Calculated properties

A missing Ga atom complexed with H in an interstitial position in beta-Ga$_2$O$_3$ [C2/m] (Ga site type: 4 × O at mean 1.84 Å, spin polarization 1 μB at q = -1 and 0 μB at q = -2, metastable minimum used for q = -2) was studied in r2SCAN (remark: this method missed its lab check), where its transition level above valence band (-1/-2) equals 1.37 eV and its transition level below conduction band (-1/-2) equals 1.65 eV.